DFT results

Crystal; Case; Theory; Remark; Result
an N vacancy with added F near the interface of SiO2 on the polar faces of GaN; 1.3 Å into the GaN from interface 1, the Ga face, (0001), of GaN against SiO2; TASK; "one site in one model; a metastable level in HSE06; the same calculation in HSE06 missed its lab check"; trap energy E_T − E_V for the +2/+1 transition, with respect to the GaN valence band 1.42 eV
Fe on Ga's site with added H near the interface of Si3N4 on the polar faces of GaN; depth 3.2 Å in the GaN, Ga-polar (0001) face against Si3N4, interface 1; HISS; "one site in one model; its depth differs with its charge; not checked against measurements"; trap energy E_T − E_V for the +1/0 transition, with respect to the GaN valence band 1.25 eV